{"formula": "Si2Ti", "sg": "Fddd, orthorhombic", "case": "antimony atom occupying a silicon lattice site", "xc": "RPBE on r²SCAN geometries", "remark": "not checked against measurements", "heat of solution of antimony (references: bulk Sb and bulk Si) [eV]": 1.14}